Dy2SiO4Se in Pbcm
functional: r2SCAN meta-GGA
energy separation between the two highest valence bands: 0.00 eV

C10H12IN3O6S in P21/m
functional: r2SCAN+rVV10
energy separation between the two highest valence bands: 0.01 eV

C14H11NO in P21
functional: r2SCAN+rVV10
energy separation between the two highest valence bands: 0.15 eV

Pm2CePN5 in I4/mcm
functional: r2SCAN meta-GGA
energy separation between the two highest valence bands: 0.03 eV

Pb2HgCl4 in C2/m
functional: r2SCAN+rVV10
energy separation between the two highest valence bands: 0.72 eV

Sr7H12Br2 in P-6
functional: r2SCAN meta-GGA
energy separation between the two highest valence bands: 0.00 eV

ZnSr2As2 in Cmc2_1
functional: r2SCAN+rVV10
energy separation between the two highest valence bands: 0.09 eV

Zr2MgF10 in C2/c
functional: r2SCAN meta-GGA
energy separation between the two highest valence bands: 0.00 eV

C6H2N14O4 in P2_1/c
functional: r2SCAN+rVV10
energy separation between the two highest valence bands: 0.00 eV

ordered W0.75Mo0.25Te2 in P-6m2
functional: r2SCAN+rVV10
energy separation between the two highest valence bands: 0.04 eV

α'-Sr2SiO4
functional: r2SCAN meta-GGA
energy separation between the two highest valence bands: 0.00 eV

RhAs2 in P2_1/c
functional: r2SCAN meta-GGA
energy separation between the two highest valence bands: 0.02 eV

NdLaCs2Se4 in P2/m
functional: r2SCAN+rVV10
energy separation between the two highest valence bands: 0.00 eV

C12H8Cl4N2 in C2/c
functional: r2SCAN+rVV10
energy separation between the two highest valence bands: 0.00 eV

high-temperature WLa2O6
functional: r2SCAN meta-GGA
energy separation between the two highest valence bands: 0.00 eV

Er4Si2O7S3 in I4_1/amd
functional: r2SCAN meta-GGA
energy separation between the two highest valence bands: 0.05 eV

CsSrYCl6 in P312
functional: r2SCAN+rVV10
energy separation between the two highest valence bands: 0.00 eV

HgC12N6H8Cl2 in P-1
functional: r2SCAN+rVV10
energy separation between the two highest valence bands: 0.28 eV

Li2HPO4 in Pmn21
functional: r2SCAN meta-GGA
energy separation between the two highest valence bands: 0.19 eV

NpScCdO6 in P-31c
functional: r2SCAN meta-GGA
energy separation between the two highest valence bands: 0.00 eV

KUSiO6H in P2_1
functional: r2SCAN meta-GGA
energy separation between the two highest valence bands: 0.00 eV

ScRa2O3Cl in P4/nmm
functional: r2SCAN meta-GGA
energy separation between the two highest valence bands: 0.00 eV

C8H6Br2HgN4 in P2_1/c
functional: r2SCAN+rVV10
energy separation between the two highest valence bands: 0.02 eV

B18H16S2 in P2_1/c
functional: r2SCAN+rVV10
energy separation between the two highest valence bands: 0.00 eV